Simulation summary

A neutral N vacancy (next to 6 Nb) in WNb2CN2 [P3m1] (24 atoms/cell) was studied in DFT-PBEsol, where its mean radial shift ⟨Δr⟩ of the defect's first neighbours (negative if inward) equals 0.016 angstrom and its largest host-atom relaxation distance equals 0.017 angstrom.
A neutral Hf vacancy in Zr2HfS6 [P-3m1] (36 atoms/cell) was studied in DFT-PBEsol, where its mean radial shift ⟨Δr⟩ of the defect's first neighbours (negative if inward) equals -0.146 angstrom and its largest host-atom relaxation distance equals 1.582 angstrom.
A neutral N vacancy in rocksalt ScN (32 atoms/cell) was studied in DFT (r2SCAN), where its mean radial shift ⟨Δr⟩ of the defect's first neighbours (negative if inward) equals 0.073 angstrom and its largest host-atom relaxation distance equals 0.073 angstrom.
Within DFT (r2SCAN), a neutral W vacancy (next to 4 Co and 4 W) in TaCoW2 [F-43m] (32-atom cell) (remark: not the ground state) is found to have a mean radial shift ⟨Δr⟩ of the defect's first neighbours (negative if inward) of 0.030 angstrom and a largest host-atom relaxation distance of 0.049 angstrom.